Calculations on tetragonal La$_{2}$PdCu$_{4}$Ga$_{3}$ (space group P$\bar{4}$m2, No. 115) with r2SCAN yield an elastic stiffness C44 of 19.3 GPa.
With r2SCAN, we obtain for monoclinic SrMg$_{2}$Sn$_{4}$ (space group C2/c, No. 15) an elastic stiffness C46 of 5.1 GPa.
With r2SCAN, we obtain for triclinic CoMn$_{2}$RuN$_{4}$ (space group P1, No. 1) an elastic stiffness C14 of 2.4 GPa.
With r2SCAN, we obtain for rhombohedral SrIrO$_{3}$ (space group R$\bar{3}$c, No. 167) an elastic stiffness C11 of 305 GPa, an elastic stiffness C12 of 172 GPa, an elastic stiffness C13 of 136 GPa, an elastic stiffness C33 of 239 GPa, an elastic stiffness C44 of 73.2 GPa and an elastic stiffness C14 of -13.1 GPa.
With r2SCAN, we obtain for La7Sn3N2 (space group Cmmm) an elastic stiffness C44 of 15.3 GPa.
Calculations on LaRhPdSnAs (space group P4/nmm) with r2SCAN yield an elastic stiffness C44 of 20.6 GPa.
With r2SCAN, we obtain for tetragonal Mn$_{2}$TiSi (space group P4/mmm, No. 123) an elastic stiffness C33 of 142 GPa.
Calculations on triclinic CdBiSb (space group P1, No. 1) with r2SCAN+rVV10 yield an elastic stiffness C56 of 0.9 GPa.
With r2SCAN, we obtain for monoclinic BaPt$_{2}$GeSb (space group P2$_{1}$/m, No. 11) an elastic stiffness C46 of -16.6 GPa.
Calculations on trigonal Sn$_{2}$GeSe$_{3}$ (space group P3m1, No. 156) with r2SCAN+rVV10 yield an elastic stiffness C13 of 27.1 GPa and an elastic stiffness C33 of 37.6 GPa.
Calculations on MnGe2 (space group C2/m) with r2SCAN yield an elastic stiffness C55 of 20.0 GPa, an elastic stiffness C25 of 7.4 GPa and an elastic stiffness C35 of -11.3 GPa.
Calculations on monoclinic Ba$_{2}$Sn$_{2}$Ge (space group C2/m, No. 12) with r2SCAN yield an elastic stiffness C46 of 6.6 GPa.